Formula & Space group & System & Method & V/N [Å^3/atom] \\
\hline
TiSnTaSe6 & P3m1 & -2% biaxial strain in the (10-10) plane & BEEF-vdW & 24.9 \\